First-principles data

O8 Si3 Sn1 (Immm) by GGA-PBEsol -> electron effective mass 0.34 m₀
Li2 Nb1 O6 Ta1 (R3), +2.25% biaxial strain in (10-10), no Poisson relaxation by GGA-PBEsol (remark: doubtful) -> electron effective mass 2.42 m₀